crystal	symmetry	theory	result
In12Ga7Sn	R-3	r2SCAN	In 5s orbital occupancy per atom 1.2; centroid of the occupied In 5s PDOS (E_F = 0) -4.58 eV; In 5p orbital occupancy per atom 1.7; centroid of the occupied In 5p PDOS (E_F = 0) -3.91 eV; Ga 4s orbital occupancy per atom 1.3; centroid of the occupied Ga 4s PDOS (E_F = 0) -5.38 eV
Sc2PdIn	P4/mmm	r2SCAN	Sc 3d orbital occupancy per atom 1.8; centroid of the occupied Sc 3d PDOS (E_F = 0) -1.95 eV; Pd 4d orbital occupancy per atom 9.3; centroid of the occupied Pd 4d PDOS (E_F = 0) -3.27 eV; In 5s orbital occupancy per atom 1.2; centroid of the occupied In 5s PDOS (E_F = 0) -6.14 eV
Fe2Al	C2/m	r2SCAN	Fe 3d orbital occupancy per atom 6.8; centroid of the occupied Fe 3d PDOS (E_F = 0) -2.70 eV; Al 3p orbital occupancy per atom 2.6; centroid of the occupied Al 3p PDOS (E_F = 0) -4.07 eV
Y2IrAu3Al4	P-4m2	r2SCAN	Al 3p orbital occupancy per atom 2.4; centroid of the occupied Al 3p PDOS (E_F = 0) -3.48 eV